First-principles data

According to r²SCAN+U, RaV2F6 in #194 has a density of 5.05 g/cm³ and an energy above competing phases of 62 meV/atom. At the r²SCAN+rVV10 level, Mg3As2Cl12 in #143 shows a density of 2.52 g/cm³, an energy above competing phases of 12 meV/atom and a cohesive energy of 3.20 eV/atom. At the r2SCAN meta-GGA level, KNaTiO3 in C2/c shows a density of 3.07 g/cm³, an energy above competing phases of -18 meV/atom and a cohesive energy of 5.20 eV/atom. At the r2SCAN meta-GGA level, BeSiP2 in #115 shows a density of 2.47 g/cm³, an energy above competing phases of 8 meV/atom and a cohesive energy of 4.25 eV/atom.